First-principles data

hydroxylated (101) face of α-cristobalite SiO2 with 4.9 OH nm⁻² present as single silanols, band of the O-H stretch of hydrogen-bonded OH bonded to Si (the higher in wavenumber of 2 such; one mode per cell) at the reacting site after the step O-H* + SiMe3(NC4H8) → O-SiMe2(NC4H8)* + CH4, cell area 1.6 nm²
functional: r2SCAN+rVV10
remark: the product may have lower forms
mean bond length ⟨r⟩ of the stretching bonds: 0.976 Å
Cartesian harmonic force constant k coupling the two atoms along their bond: 43.9 eV/Å²
H···O hydrogen bond distance: 2.06 Å

Cu2Al3 (space group P-3m1), free-standing 0.2 nm thick (11-20) film, 1 monolayer
functional: PBEsol on rescaled r2SCAN geometries
remark: this method missed its lab check on elements' work functions
workfunction ϕ: 4.39 eV

a-In-Ga-O (In:Ga = 3:1) containing an H_i defect, model 4 (180 atoms/cell), Fermi level at E_C, reservoir ½H2
functional: DD-PBE0
remark: a learned potential made the glass; not checked against measurements; corrected for the glass's own relaxation
E_f at the most stable site (q = +1): -0.94 eV

diffusion of Si along the (11-22)[1-100] symmetric tilt GB in hcp Ru
functional: PBEsol
remark: the same calculation in r2SCAN missed its lab check
E_m(Si_Ru–V_Ru) along [1-100]: 1.86 eV
E_m(Si_Ru–V_Ru) along [11-2-3]: 1.59 eV
migration energy of the Si interstitial or interstitialcy along [1-100]: 3.26 eV
migration energy of the Si interstitial or interstitialcy along [11-2-3]: 2.89 eV